Simulation summary

monoclinic Ba4SiGeO8 (Pm) by HSE06 -> energy of mixing ΔE_mix (reference states: Ba2SiO4 and Ba2GeO4, both in space group P21/m) 3.973 meV atom⁻¹